We ran r²SCAN+rVV10 on Os(0001) on ZnO(10−10) (wurtzite structure) (remark: this method failed a lab check: a work of adhesion's change between two substrates) and found that its work of separation is 1.85 J/m², its work of adhesion (at most twice the metal's surface energy) is 1.85 J/m² and its contact angle is 120 degrees. When P6₃mc GaN(101̄0) deposited on P6₃mc BeO(101̄0), coincidence cell 3 is calculated with r²SCAN+rVV10, the work of separation is 0.814 J/m², the shortest distance across is 1.79 Å and the interface dipole is 0.349 eV. We ran r²SCAN+rVV10 on P4̄m2 AlInAs₂(100) [zincblende (110)] deposited on R3̄ CaSnF₆(011̄2) and found that its work of separation is 0.705 J/m², its shortest distance across is 1.85 Å and its interface dipole is 0.822 eV. We ran r²SCAN+rVV10 on Fd3̄m YRh₂(111) deposited on P3̄m1 La₂O₃(0001) (remark: this method failed a lab check: work of separation) and found that its work of separation is 1.61 J/m². We ran r²SCAN+rVV10 on Fm3̄m Au(111) deposited on R3m KBrO₃(112̄0) (remark: this method failed a lab check: work of separation) and found that its work of separation is 0.393 J/m². We ran r²SCAN+rVV10 on the antifluorite-structured Li₂O(111)–Sb(0001) interface (remark: this method failed a lab check: a work of adhesion's change between two substrates) and found that its work of separation is 0.280 J/m², its work of adhesion (at most twice the metal's surface energy) is 0.280 J/m² and its contact angle is 93.9 degrees. When Imm2 Cu₂GeTe₃(010) deposited on Fd3̄m MgSc₂S₄(110) is calculated with r²SCAN+rVV10 (remark: this method failed a lab check: work of separation), the work of separation is 0.527 J/m². When I-42m Ag2BaGeS4(001) on F-43m BeTe(110), fit 3 is calculated with r²SCAN+rVV10, the work of separation is 0.287 J/m², the shortest distance across is 2.14 Å and the interface dipole is -0.178 eV.